r2SCAN run on V3B4 (001) [Immm, #71] finished: surface energy = 3.80 J/m2
HSE06 run on B3O3N [P6_3/mmc, #194] finished: calculated bandgap energy = 6.78 eV
r2SCAN+rVV10 run on Sn4AlCsS10 [P-1, #2] finished: magnetization M = 0.00 Bohr magnetons per atom
r2SCAN run on Mn4V3C5 (10-10) [P-3m1, #164] finished: surface energy = 1.89 J/m2
r2SCAN+rVV10 run on SnPbRbCs [C2/c, #15] finished: incompressibility = 12 GPa
r2SCAN run on GeTaO4 [P2_1/m, #11] finished: D_calc = 7.06 g/cm³, formation energy ΔEcp relative to the most competing phases = 80 meV/atom, E_coh = 6.27 eV per atom
r2SCAN+rVV10 run on GeV2S5 [C222] finished: mean atomic volume = 18.5 A^3/atom
r2SCAN run on Ag2ZnRuO4 [P-1] finished: calculated bandgap energy = 0.40 eV
r2SCAN+rVV10 run on NH4CrI3 [Cc, #9] finished: magnetization M = 0.00 Bohr magnetons per atom
r2SCAN+U run on MnCeCl3F3 [Cc, #9] finished: largest local moment = 4.15 Bohr magnetons, net magnetization = 0.32 T, energy of the lowest non-ferromagnetic order relative to the ferromagnetic state = 2 meV per magnetic atom
r2SCAN+rVV10 run on La2PNSe4 [P2_1, #4] finished: magnetization M = 0.00 Bohr magnetons per atom
r2SCAN run on Nb2Ru2Mg3K7O12F9 [P4/nmm, #129] finished: mean atomic volume = 12.4 A^3/atom
r2SCAN+U run on CrO5P [Ama2, #40] finished: mean atomic volume = 15.2 A^3/atom
r2SCAN run on NbAu2BaS4 [I4/mmm, #139] finished: formation energy per atom = -0.97 eV per atom
r2SCAN run on PdMn3 (31-1) [Immm, #71] finished: surface energy = 1.63 J/m2
r2SCAN run on CoW2TiB3 (010) [Cmcm, #63], nonmagnetic calculation finished: surface energy = 3.55 J/m2
r2SCAN with spin-orbit coupling, self-consistent run on V2HfCr3Te6 [P-31m, #162] finished: K (self-consistent r2SCAN+SOC) = -0.95 MJ/m³, magnetocrystalline anisotropy energy (MAE) per magnetic atom from self-consistent r²SCAN calculations = -0.335 meV
r2SCAN+U+rVV10 run on SnVO2 [Pc] (remark: the magnetic order is undecided) finished: largest local moment = 1.50 Bohr magnetons, net magnetization = 0.10 T, magnitude of the spin polarization at the Fermi level = 0.00 %, energy of the lowest non-ferromagnetic order relative to the ferromagnetic state = -5 meV per magnetic atom
r2SCAN+rVV10 run on Bi2Cu4O [P1, #1] finished: D_calc = 9.42 g/cm³, formation energy ΔEcp relative to the most competing phases = 54 meV/atom, E_coh = 3.76 eV per atom, electronic density of states at the Fermi level N(EF) = 0.22 per eV per atom
G0W0@r2SCAN run on Be2Mg2ON2 [R-3m, #166] finished: calculated lowest direct energy gap at the G0W0 level including spin–orbit interaction = 6.51 eV, calculated difference between the direct and fundamental band gaps (G0W0+SOC) = 0.02 eV
r2SCAN+U+rVV10 run on V3BiO6 [P2_1/c, #14] finished: largest local moment = 1.53 Bohr magnetons, energy of the lowest non-ferromagnetic order relative to the ferromagnetic state = -19 meV per magnetic atom
HSE06 run on LiTi2(PO4)3 [R-3c] finished: calculated smallest direct band-gap energy Eg,dir = 4.32 eV
r2SCAN+rVV10 run on GaGeCO6 [P21/c] finished: formation energy per atom = -1.59 eV per atom
r2SCAN+rVV10 run on Ag2S2O5 [Cm, #8] finished: mean atomic volume = 14.6 A^3/atom
r2SCAN run on ScNbO4 (scandium orthoniobate) [P2_12_12, #18] finished: mean atomic volume = 11.7 A^3/atom
r2SCAN run on ZrB3 [P6/mmm, #191] finished: formation energy per atom = -0.54 eV per atom
r2SCAN run on TaMn2Ba4SbO11F (010) [Cmc2_1, #36] finished: surface energy = 0.87 J/m2
r2SCAN run on BiSn2InCs4 (11-2) [C2/c, #15] finished: E_vac − E_VBM = 1.87 eV
G0W0 with spin-orbit coupling run on YLiCs2F6 [Fm-3m, #225] finished: calculated bandgap energy = 11.58 eV
r2SCAN run on Pb3Cd2Mg4 [Immm, #71] finished: shear modulus = 19 GPa, modulus of elasticity = 49 GPa
r2SCAN run on CoNi4Pt [Cmmm], (151) surface finished: surface energy = 2.23 J/m2
r2SCAN run on ZrMoMn [Imma], no spin finished: formation energy per atom = 0.04 eV per atom